Formula	Symmetry	Case	Functional	Remark	Result
SrNi2Si2N	I4/mmm	uniaxial strain ε = +2% along [100]	GGA-PBEsol	without LO-TO splitting	highest-frequency Γ mode without LO–TO splitting 946 cm^-1
chalcopyrite BeSiAs2	I-42d	-	HSE	-	theoretical VBM–CBM gap 1.69 eV
HgCd4STe4	R3m	+1.6% biaxial strain in the (0001) plane, other dimensions held	GGA-PBEsol	-	E(ε) − E(0) 4.953 meV atom⁻¹; mean in-plane normal stress in the tension-positive convention 1.488 GPa
magnesium platinum copper germanide (Mg4PtCuGe2)	P-6m2	-	PET-OMat-S (machine-learned potential)	-	elastic tensor component C44 33.92 GPa; ν (Hill average) 0.298; isotropic aggregate V_P 4.499 km/s; polycrystalline shear wave velocity 2.413 km/s; elastic Debye temperature θ_D 306.5 K
CaHfIrAl	F-43m	-	DFT-LDA	-	photon energy at which the absorption coefficient reaches 10 μm⁻¹ 1.576 eV; reflectivity at 589 nm 64.61 %; optical constant n at 589 nm 5.150; absorption index k at 589 nm 4.514; optical constant n at 193 nm 1.462; absorption index k at 193 nm 2.221
Sc-In compound Sc5In	P-62m	-	HSE	-	average volume per atom 24.2 Å³/atom
LiInS2	R3m	-	PBEsol+D3(BJ)+SOC	-	CBM effective mass 0.17 m_0
MgOBr	C2/m	-	DFT-LDA	-	softest optical mode frequency at q = 0 (negative if unstable) -207.8 cm^-1
B5N3PAs	Imm2	under biaxial strain of +4.5% in the (100) plane	GFN1-xTB (tight binding)	-	E(ε) − E(0) 61.70 meV atom⁻¹; mean in-plane normal stress in the tension-positive convention 23.98 GPa
ZrIrZnIn	F-43m	-	r²SCAN	-	density 11.10 g/cm³; mean nearest-neighbour (NN) spacing 2.824 Å; lattice parameter a 6.522 Å; ⟨d_NN⟩ (Zn site, 8-fold coordination) 2.824 Å
silver cadmium indium sulfide (AgCd2InS4)	I-42m	at p = 6 GPa	HSE	-	softest optical mode frequency at q = 0 (negative if unstable) 31.15 cm^-1
CaLaLuZn	I4/mmm	-	GGA-PBEsol	-	compression modulus 34 GPa
Ga6P2As3Sb	P-4m2	-	HSE	-	average volume per atom 23.0 Å³/atom
Pt3Zn2Sb	P-3m1	-	r²SCAN	-	ρλ along the c-axis 13.90 10⁻¹⁶ Ω m²
strontium scandium zirconium oxide (SrSc2ZrO6)	P-3m1	-	DD-r2SCANH	-	theoretical VBM–CBM gap 5.80 eV
ordered CdS0.25Se0.75	Pmn21	at p = 4.5 GPa	HSE	-	theoretical VBM–CBM gap 1.87 eV